When LaTa3O6 (space group Immm) is calculated with r2SCAN, the theoretical density is 10.18 g/cm^3, the atomization energy per atom is 7.36 eV atom⁻¹ and the N(E_F) is 0.247 per eV per atom.
We ran LDA on KOs2O6 (space group P-31m) and found that its theoretical density is 6.63 g/cm^3 and its N(E_F) is 0.54 per eV per atom.
When La2Ni2Zn (space group Immm) is calculated with r2SCAN, the theoretical density is 7.52 g/cm^3, the energy above the convex hull of competing phases is 3 meV per atom, the atomization energy per atom is 4.05 eV atom⁻¹ and the N(E_F) is 0.77 per eV per atom.
We ran r2SCAN on Li4GeO3(O2) (space group C2/m) and found that its theoretical density is 3.69 g/cm^3, its energy above the convex hull of competing phases is 74 meV per atom and its atomization energy per atom is 4.30 eV atom⁻¹.